Simulation summary

1. Pb5SnS4Se2 [C2/m, No. 12], +3% strain applied along the [010] axis: r2SCAN orientationally averaged effective hole mass (harmonic average) 0.148 m_0
2. WCrO6 [P21/m], +3% biaxial strain in the (001) plane, other dimensions held: rev-vdW-DF2 orientationally averaged effective hole mass (harmonic average) 2.009 m_0, strain-induced change in total energy 12.49 meV per atom, mean in-plane stress σ∥ (positive = tensile) 5.344 GPa